Simulation summary

1. formation of NH2* and H* from NH3* on the Ru(10-15) slab with EtCp preadsorbed at a surface density of 1.8 nm⁻², 1.69 nm² cell: rev-vdW-DF2 stretched N-H bond length in the TS geometry (bond breaking) 1.44 Å, magnitude of the imaginary frequency at the transition state in the rigid-slab approximation 1226 cm⁻¹, net Bader charge of the adsorbate at the transition state -0.22 e, E_ZPE(TS) − E_ZPE(IS) -0.21 eV